DFT results

| compound | symmetry | system | method | electron affinity [eV] |
|---|---|---|---|---|
| Ti2ScKO6(001) surface | C2/c | 8.8 Å thick film | WC | 2.32 |
| KNaPdS2 | Cmc21 | (010) surface, 16.5 Å film | DFT (PBEsol) | 3.37 |
| Sn2Zn2GeO8(100) surface | C2/m | 15.6 Å thick film | DFT (r2SCAN) | 5.32 |
| InLiI4O12 | - | ultrathin sheet | HISS | 3.05 |